Computed values

Formula; System; Method; Remark; ΔE_rxn (electronic) [eV]; ΔrG at 200 °C, pi = 1 bar for every gas [eV]; ΔrG at 300 °C, pi = 1 bar for every gas [eV]; ΔrG at 400 °C, pi = 1 bar for every gas [eV]
reaction Cu(hfac)2(g) + 2 Al(CH3)3(g) → Cu(s) + 2 Al(hfac)(CH3)2(g) + 2 CH3(g); hfac: hexafluoroacetylacetonate; rev-vdW-DF2; this method missed its lab check, putting depositions too far uphill; -1.33; -2.01; -2.12; -2.24
reaction Co(acac)3(g) + 2 SiHCl3(g) + 21/2 H2(g) → CoSi2(s) + 2 CH3CCH(g) + 9/2 C2H4(g) + 6 HCl(g) + 6 H2O(g); acac: acetylacetonate; RPBE//rev-vdW-DF2; this method missed its lab check, putting depositions too far uphill; 4.73; 0.58; -0.46; -1.45
the reaction Ru(Me-amd)2(CO)2(g) + 10/3 O3(g) → Ru(s) + 6 CO2(g) + 4 HCN(g) + 7 H2(g); Me-amd: N,N'-dimethylacetamidinate; RPBE//rev-vdW-DF2; this method missed its lab check, putting depositions too far uphill; -18.87; -28.36; -30.01; -31.66
reaction Ni(iPr-dad)2(g) + 4 H2(g) → Ni(s) + 2 CH3CHCH2(g) + 4 HCN(g) + 6 CH4(g); iPr-dad: 1,4-diisopropyl-1,4-diazabutadiene; optB88-vdW//rev-vdW-DF2; this method missed its lab check, putting depositions too far uphill; 2.58; -3.59; -4.83; -6.05
reaction ZrCp2Cl2(g) + Si2H6(g) → ZrSi2(s) + 2 CpH(g) + H2(g) + 2 HCl(g); -; RPBE//rev-vdW-DF2; this method missed its lab check, putting depositions too far uphill; 2.71; 0.83; 0.45; 0.08
the reaction 3 MoO2Br2(g) + 4 SiH4(g) → Mo(s) + 2 MoOBr3(g) + 4 SiO(g) + 8 H2(g); -; r²SCAN+rVV10//rev-vdW-DF2; this method missed its lab check, putting depositions too far uphill; 6.88; 2.10; 1.18; 0.25